First-principles data

formula & space group & system & theory & remark & result & observed \\
\hline
MgLa$_3$In$_{12}$ & #123 & Hf$_{\mathrm{La}}$ center (site 1 of 2), on 1 of 6 sublattice sites & PBEsol & doubtful & substitutional energy 1.9 eV & - \\
Ta4Ir4Al7Pb & I4/mmm & middle pair & PBEsol & doubtful & pair interaction energy E$_{int}$ (negative values indicate attraction) -0.194 eV & - \\
NiB$_4$ & #166 & N$_{\mathrm{B}}$ center (7-fold site), on 1 of 52 sublattice sites & r2SCAN & - & substitutional energy 1.3 eV & - \\
(001)-oriented Pd$_4$Al surface & #198 & 13.2 Å slab & LDA & - & workfunction 4.9 eV & - \\
Al$_2$PAs & #146 & Ge$_{\mathrm{Al}}$ center (site 3 of 4), on 1 of 16 sublattice sites & r2SCAN+rVV10 & - & total spin moment m$_s$ of the cell 1 Bohr magnetons; highest spin magnetic moment among all atomic sites 0.113 Bohr magnetons & - \\
rock-salt TmAs & - & - & HSE06 & - & computed energy band gap 0.0 eV & - \\
(100)-oriented KNaSmNbO$_5$ surface & #129 & 5.6 Å slab & PBEsol & - & net magnetic moment μ 0.6 Bohr magnetons per atom & - \\
AgIn$_2$ & #225 & neutral In$_{\mathrm{Ag}}$ center, 24-atom host supercell, In-rich regime & r2SCAN & doubtful & energy of formation 0.1 eV & - \\
Hf$_5$TiNbN$_7$ & #160 & Sn$_{\mathrm{Hf}}$ center (site 4 of 5), 6.67% Sn-doped & PBEsol & - & N(E) within ~0.4 eV of E$_F$ 0.328 states/eV per atom & - \\
Pt$_4$AuZn$_{10}$ & #12 & - & vdW-DF-cx & - & N(E) within ~0.4 eV of E$_F$ 0.305 states/eV per atom & - \\
Ti$_2$B & #12 & - & SevenNet-l3i5 (machine-learned potential) & - & E$_f$ -0.5 eV atom⁻¹ & - \\
Li2Sb & P-62c & Ga substituting for Sb (11-fold site), 1 in 12 & PBEsol & doubtful: the moment doesn't fit the electron count, so bands are partly filled on this k-mesh & total spin moment m$_s$ of the cell 1.061 Bohr magnetons; highest spin magnetic moment among all atomic sites 0.256 Bohr magnetons & - \\
(100)-oriented Zr$_2$AuAl$_2$ surface & #127 & 9.8 Å slab & WC & doubtful: it includes the strain energy of another functional's geometry & surface energy γ 2.1 J m⁻² & - \\
TiMo$_3$Ga$_2$C$_2$ & #156 & Mn$_{\mathrm{Mo}}$ center (site 2 of 3), on 1 of 12 sublattice sites & HSE06 & - & N(E) within ~0.4 eV of E$_F$ 0.314 states/eV per atom; spin polarization near the Fermi level -10.27 %; total spin moment m$_s$ of the cell 3.505 Bohr magnetons; highest spin magnetic moment among all atomic sites 3.653 Bohr magnetons & - \\
(010)-oriented Cd$_4$HgSeTe$_4$ surface & #8 & 9.1 Å slab & r2SCAN & - & ionisation energy 5.5 eV & - \\
MgHg$_2$Se$_2$S & #1 & - & PBEsol & doubtful: the gap is so narrow that the bands may be crossed or inverted & computed energy band gap 0.1 eV & - \\
(100)-oriented Nb$_2$In$_5$ surface & #127 & 10.0 Å slab & HSE06 & - & computed energy band gap 0.0 eV & - \\
LaPdGaAl & #160 & - & PET-OMAD-S (machine-learned potential) & - & mean atomic volume 21 A^3/atom & - \\
MnGaGe & #129 & - & LDA & - & N(E) within ~0.4 eV of E$_F$ 0.719 states/eV per atom; spin polarization near the Fermi level -20.77 %; highest spin magnetic moment among all atomic sites 2.140 Bohr magnetons & ordered moment = 1.66 μB (Cu2Sb type, for Mn, M(I) site) \\
In$_6$N$_5$As & #156 & neutral v$_{\mathrm{In}}$ center (site 3 of 6), 36-atom supercell & r2SCAN & doubtful: the moment doesn't fit the electron count, so bands are partly filled on this k-mesh & total spin moment m$_s$ of the cell 1.376 Bohr magnetons; highest spin magnetic moment among all atomic sites 0.371 Bohr magnetons & - \\
TaWMo3N5 & P3m1 & neutral N vacancy (site 3 of 5), 40-atom cell & OFR2 & - & N(E) within ~0.4 eV of E$_F$ 0.483 states/eV per atom & - \\
Sr$_2$TeI$_2$ & #12 & - & r2SCAN & - & computed energy band gap 3.2 eV & - \\
Mg2CdZnSe4 & I-42m & - & PBEsol & - & softest optical mode frequency at q = 0 (negative if unstable) 59.53 cm⁻¹ & - \\
(100)-oriented double perovskite Sr$_2$IrCuO$_6$ surface & - & 5.3 Å slab & PBEsol & not the ground state & net magnetic moment μ 0.0 Bohr magnetons per atom & - \\
Ga$_2$PSb & #1 & neutral v$_{\mathrm{Sb}}$ center (site 2 of 3), 24-atom supercell, referenced to the pure elements & PBEsol & - & energy of formation 2.2 eV & - \\
MnFeAl$_2$ & - & (110) surface slab, approximately 8 Å thick & r2SCAN & - & N(E) within ~0.2 eV of E$_F$ 0.514 states/eV per atom; spin polarization near the Fermi level -27.85 %; highest spin magnetic moment among all atomic sites 3.423 Bohr magnetons & - \\
Tl$_2$HgBr$_4$ & #12 & - & PBEsol & - & mean atomic volume 33 A^3/atom & - \\
Ba$_2$PdTe & #74 & - & r2SCAN & - & mean atomic volume 40 A^3/atom & - \\
NaLiMgCoF$_6$ & #146 & - & r2SCAN+rVV10 & - & highest spin magnetic moment among all atomic sites 2.768 Bohr magnetons & - \\
MnPbTeO6 & P312 & (11-20) surface, 7.7 Å film & r2SCAN+rVV10 & not the ground state & CBM depth below vacuum 5.1 eV & - \\
Bi5Se8 & F-43m & (001) surface, 17.9 Å film & PBEsol & - & surface energy γ 0.2 J m⁻² & - \\
TiTeSe$_4$O$_{12}$ & #2 & - & r2SCAN & - & effective mass of electrons 1.78 mₑ & - \\